the gas-phase reaction Si(CH3)3(OCH3) + SiH3NHSiH3 → Si(CH3)3(N(SiH3)2) + CH3OH (second reactant: a molecular model of an imide bridge; surface modeled: silicon nitride) was studied in ωB97M-V//ωB97X-D3(BJ) (remark: not checked against measurements), where its reaction enthalpy at 298 K equals 31.4 kJ/mol, its Gibbs energy of reaction at 100 °C and 1 bar equals 40.9 kJ/mol, its Gibbs energy of reaction at 200 °C and 1 bar equals 42.9 kJ/mol, its Gibbs energy of reaction at 300 °C and 1 bar equals 44.9 kJ/mol and its Gibbs energy of reaction at 400 °C and 1 bar equals 46.7 kJ/mol.
the gas-phase reaction GaH2(tBu) → GaH + isobutane was studied in ωB97M-V//PBE0-D3(BJ) (remark: not checked against measurements), where its reaction enthalpy at 298 K equals 27.6 kJ/mol, its Gibbs energy of reaction at 298 K and 1 bar equals -7 kJ/mol, its Gibbs energy of reaction at 500 K and 1 bar equals -30 kJ/mol and its Gibbs energy of reaction at 700 K and 1 bar equals -53 kJ/mol.
Within ωB97M(2)//PBE0-D3(BJ), the gas-phase reaction Al(CH3)3 → Al(CH3)2 + CH3 (remark: not checked against measurements) is found to have a reaction enthalpy at 298 K of 351.8 kJ/mol.
Within r2SCAN-D4//ωB97X-D3(BJ), the bimolecular gas-phase exchange ZrCl4 + Si2H6 → ZrHCl3 + SiH3SiH2Cl (remark: not checked against measurements) is found to have a reaction enthalpy at 298 K of 121.2 kJ/mol.
Within ωB97M-V//PBE0-D3(BJ), the gas-phase reaction Rh(EtCp)(CO)2 → Rh(CO)2 + EtCp (remark: not checked against measurements; unsure, as CCSD(T) disagrees) is found to have a reaction enthalpy at 298 K of 363.6 kJ/mol.
the gas-phase ligand exchange Cu(dmap)2 + Si2H6 → CuH(dmap) + CH3N(CH3)CH2CH(CH3)OSiH2SiH3 (dmap: 1-dimethylamino-2-propoxide) was studied in r2SCAN-D4//ωB97X-D3(BJ) (remark: not checked against measurements), where its reaction enthalpy at 298 K equals 61.2 kJ/mol.
Within ωB97M(2)//PBE0-D3(BJ), the gas-phase reaction Si(CH3)3(OC(CF3)(CHC(CF3)(O))) → Si(CH2)(CH3)(OC(CF3)(CHC(CF3)(O))) + CH4 (remark: not checked against measurements) is found to have a reaction enthalpy at 298 K of 141.9 kJ/mol.
Within ωB97M(2)//PBE0-D3(BJ), the gas-phase reaction Ti(OMe)3(OEt) → TiH(OMe)3 + MeCHO (remark: not checked against measurements) is found to have a reaction enthalpy at 298 K of 209.6 kJ/mol.